Formula, System, Method, Remark, A_iso(⁸⁹Y) [MHz], ⁸⁹Y dipolar hyperfine coupling constant T (A∥ = A_iso + 2T) [MHz]
C-type yttrium(III) oxide, "Hf atom occupying an Y lattice site paired with an Y vacancy, charge -1, spin 1/2, on the Y site with 6 O at a mean 2.28 Å and the Y site with 6 O at a mean 2.28 Å, about C1 symmetry, nucleus: Y with 6 O at 2.11 to 2.40 Å, 2.4 Å from the atom with the most spin", PBEsol on HSE06 geometries, this charge is never the stable one; the isotropic part lacks core polarization, 4.77, -1.01